{"formula": "gas-phase dissociative ionization e⁻ + SiH2(nBu) → SiH(nBu)⁺ + H + 2 e⁻", "xc": "ωB97M-V//ωB97X-D3(BJ)", "remark": "not checked against measurements", "thermochemical threshold Eth(0 K) [eV]": 10.29}